DFT results

formula	symmetry	functional	bulk modulus [GPa]
VNb2Pt	P42/mmc	PET-OMat-S (machine-learned potential)	205